DFT results

Zr3Ti3GaSb2 in P-62m, Bi substitutional on Sb (BiSb), 1 out of 6
functional: DFT-PBEsol
substitution energy E_sub: 0.99 eV

LaPdGeN in P4/nmm
functional: HISS
theoretical bandgap: 0.00 eV

HfPt2Au(110) slab in P4/mmm, thickness t = 9.7 Å
functional: DFT-r2SCAN
work function: 4.79 eV

Sr5BiAs2 in I4/mcm
functional: DFT-r2SCAN
density of states within about 0.4 eV of the Fermi energy: 0.290 states/eV per atom